DFT results

At the GGA-PBEsol level, molybdenum substituted for silicon at the (011) twin boundary in MnP-structured NiSi (1 solute atom per 0.66 nm²) (remark: not checked against measurements) shows a segregation energy from a substitutional site in bulk NiSi (negative if bound) (most stable site) of -0.01 eV.